Calculations on MgIn2AlSn2 (space group Ibam, no. 72) with PBEsol yield a V/N of 24.6 Å3/atom.